{"formula": "MgZnSe2", "sg": "R-3m", "case": "neutral Mg interstitial, 28-atom cell", "xc": "PBE", "remark": "doubtful", "calculated gap between filled and empty levels [eV]": 0.069}
{"formula": "rock salt PbS", "case": "Au incorporated on the Pb sublattice, 25% Au-doped", "xc": "LDA", "calculated gap between filled and empty levels [eV]": 0.000}
{"formula": "Sc₂Au₂SnGe", "sg": "P4̄m2, no. 115", "case": "Mg incorporated on the Sc sublattice (site 2 of 2), on 1 of 8 sublattice sites", "xc": "PBEsol", "calculated gap between filled and empty levels [eV]": 0.000}
{"formula": "nevskite (BiSe)", "sg": "P3̄m1, no. 164", "case": "neutral C interstitial defect, 36-site supercell", "xc": "PBE+D3(BJ)", "remark": "doubtful: the moment doesn't fit the electron count, so bands are partly filled on this k-mesh", "calculated gap between filled and empty levels [eV]": 0.000}
{"formula": "Al₂NP", "sg": "P3m1, no. 156", "case": "with -0.5% equibiaxial strain parallel to (0001) in the ordered crystal's frame", "xc": "HSE06+D3(BJ)", "calculated gap between filled and empty levels [eV]": 0.131}
{"formula": "InS", "sg": "Pnnm", "case": "Pb substituting for In, 25% Pb", "xc": "PBEsol", "calculated gap between filled and empty levels [eV]": 0.000}
{"formula": "SnSi₂Ge₃", "sg": "Cm, no. 8", "case": "neutral missing Ge atom (site 4 of 4), 36-site supercell", "xc": "LDA", "calculated gap between filled and empty levels [eV]": 0.000}
{"formula": "Mg₂Pb₃SnS₆", "sg": "P3m1, no. 156", "xc": "PBEsol", "calculated gap between filled and empty levels [eV]": 0.000}
{"formula": "K₃Na₃B₂S₆", "sg": "P1̄, no. 2", "case": "neutral missing S atom (site 2 of 3), 28-site supercell", "xc": "HSE06", "calculated gap between filled and empty levels [eV]": 1.780}
{"formula": "In3Ga3PAs5", "sg": "Pmm2", "case": "S substituting for As (site 2 of 3), 20% S", "xc": "r2SCAN", "calculated gap between filled and empty levels [eV]": 0.000}
{"formula": "SnGe₇", "sg": "I4̄2m, no. 121", "case": "neutral Sn-on-Ge antisite (site 2 of 3), 32-site supercell", "xc": "HSEsol", "calculated gap between filled and empty levels [eV]": 0.071}
{"formula": "Si₃CGe₂", "sg": "P3m1, no. 156", "xc": "rev-vdW-DF2", "calculated gap between filled and empty levels [eV]": 0.000}